First-principles data

compound	symmetry	case	method	remark	result
trigonal Pd-Ni-Cu-In compound PdNiCuIn₂	No. 156	-	r²SCAN-L	-	density of states within about 0.4 eV of the Fermi level 0.506 states/eV per atom
trigonal Mo₂V₂STe₇	No. 156	Fe_V (6-fold site), 1 out of 6	rVV10	doubtful	density of states within about 0.4 eV of the Fermi level 0.415 states/eV per atom; spin polarisation near the Fermi level -5.08 %; net spin moment of the cell 2.968 μB; largest spin moment on one atom 1.268 μB
trigonal barium iridium oxide (Ba₄Ir₂O₉)	No. 164	-	DFT (PBEsol)	-	density of states within about 0.4 eV of the Fermi level 0.510 states/eV per atom; spin polarisation near the Fermi level -2.82 %; largest spin moment on one atom 0.747 μB
tetragonal Ca₂Ir₂GeSi	No. 99	V_Ge⁰, 24-site supercell	r2SCAN meta-GGA	-	density of states within about 0.4 eV of the Fermi level 0.468 states/eV per atom
rhombohedral indium sulfide (In₂S)	No. 166	V_In⁰ (3-fold site), 24-site supercell	vdW-DF3-opt1	-	density of states within about 0.4 eV of the Fermi level 0.322 states/eV per atom
orthorhombic Sc-Ir-Pt-In compound Sc₂IrPtIn₄	No. 38	-	r2SCAN meta-GGA	-	density of states within about 0.4 eV of the Fermi level 0.428 states/eV per atom
hexagonal molybdenum nitride (MoN)	No. 194	Na_Mo (site 1 of 2), with 2.78% sodium	HSE06 hybrid DFT	-	density of states within about 0.4 eV of the Fermi level 0.284 states/eV per atom
rhombohedral tantalum rhodium carbide (Ta₂RhC)	No. 166	Mo_Ta, 1 out of 14	rev-vdW-DF2	-	density of states within about 0.4 eV of the Fermi level 0.564 states/eV per atom